DFT results

Within PET-MAD-S 1.6 (machine-learned potential), Bi on the Zn site (site 3 of 3) in α-trizinc diphosphide (1 in 24) is found to have a substitution energy of 2.23 eV.